At the rev-vdW-DF2//r2SCAN+rVV10 level, the reaction Sn(OCH3)2* + F* + Si(CH3)3(OCH3)(g) → Sn(OCH3)3* + SiF(CH3)3(g) at a top Sn atom (originally bonded to 5 O and 1 F) on fluorine-terminated rutile SnO2(110) at 9.3 F nm⁻² (surface area of 1.29 nm² per cell) (remark: not checked against measurements; a state may be metastable; sensitive to the slab's thickness; the last uptake includes an O atom's return to its site) shows a reaction energy of the ligand's uptake of 0.28 eV.
According to DFT (r2SCAN), an O atom (bonded to 1 In and 2 Zn; to 1 In and 3 Zn without the defect; 3.28 Å from the defect) at interstitial H (charge -1; as H on metal; nearest metals Zn at 1.7 Å, In at 1.9 Å, Zn at 2.9 Å, Zn at 3.4 Å and Ga at 3.5 Å) in amorphous multicomponent oxide with In, Ga and Zn cations in a mole ratio of 2:1:3 (remark: such values missed their lab check; a learned potential made the glass; usually not the lowest form at this charge; includes a lasting rearrangement of the glass) has an electric quadrupole coupling constant C_Q of the O-17 nucleus of 3.55 MHz and an electric field gradient asymmetry parameter of 0.66.
At the r2SCAN+rVV10 level, monoclinic (P21/c) HfO2 with Y on 3.12% of the cation sites and H on 1.56% of the anion sites (stress-free, one quasi-random Hf31YO63H cell) shows an average Born effective charge of Y of 3.84 e, an average Born effective charge of Hf of 5.12 e, an average Born effective charge of O of -2.57 e and an average Born effective charge of H of -0.89 e.
According to HSE06 on r2SCAN geometries, an O atom (bonded to 3 In; 3.08 Å from the defect) at an O vacancy holding one H (charge +1; as H on metal; the missing O was bonded to 1 In and 2 Ga; nearest metals Ga at 1.7 Å, In at 2.2 Å, Ga at 2.4 Å, In at 3.2 Å and Ga at 3.6 Å) in amorphous In-Ga oxide (In:Ga = 1:2) (remark: such values missed their lab check; a learned potential made the glass) has an electric quadrupole coupling constant C_Q of the O-17 nucleus of 4.23 MHz.
At the r2SCAN ΔSCF on r2SCAN+rVV10 geometries level, a C atom (bonded to 3 H and C) of intact adsorbed EtCOOH on (111) surface of iridium with 25% of its fcc hollows occupied by oxygen in a 2×2 superstructure (adsorbed at an areal density of 0.98/nm²) (remark: not checked against measurements; at best metastable, as a reacted form is lower) shows an initial-state part of the C 1s shift (relative to C bonded to 3 H and C in gaseous EtCOOH, after adding the adsorbate-free surface's work function) of 0.95 eV.
According to r2SCAN+rVV10, the band of the antisymmetric Si-N stretch of N bonded to Hf and two Si (one mode per cell) at the reacting site after the step N-H* + HfCl4 → N-HfCl3* + HCl on β-Si3N4(0001) functionalized with NH2 at 6.0/nm² and NH at 6.0/nm² (in-plane cell area of 1.5 nm²) (remark: not checked against measurements; the product may have lower forms) has an out-of-plane IR intensity per cell of 57 km/mol.
At the r2SCAN on HSE06 geometries level, the Y-Sc pair (Y_Hf–Sc_Hf) in m-HfO2 (charge -1, spin 1/2, about C1 symmetry, nucleus: Y with 7 O at 2.18 to 2.37 Å, part of the defect, 3.63 Å from the atom with the most spin) (remark: this charge is never the stable one) shows an integrated spin magnetization in the atom's Voronoi volume of -0.001 electrons.
At the r2SCAN+rVV10 level, rock salt Zn0.67Mg0.33O with uncompensated vacancies on 4.17% of the O sites (relaxed lattice parameters and positions (zero stress), one Zn32Mg16O46 SQS, no configurational averaging) shows an ECN of Zn of 5.6, an average length of bonds to Zn of 2.127 angstrom, an ECN of Mg of 6.0, an average length of bonds to Mg of 2.100 angstrom, an ECN of O of 6.0 and an average length of bonds to O of 2.116 angstrom.